Calculated properties

crystal & system & functional & remark & infrared intensity (per cell, field normal to the surface) [km/mol] \\
\hline
α-cristobalite SiO$_{2}$(101) surface with 4.9 single silanol groups per nm² & band of the Si-O stretch of OH bonded to Si (mixed with the bend of OH bonded to Si; motion of the slab's own bonds; the higher in wavenumber of 2 such; one mode per cell) at the reacting site before the step O-SiMe3* + SiH2Cl2 → O-SiH2Cl* + SiMe3Cl (earlier: SiMe3(NMe2) binds at O-H and loses NMe2 as HNMe2), computational cell 1.6 nm² in area & PBEsol & not checked against measurements & 0.0 \\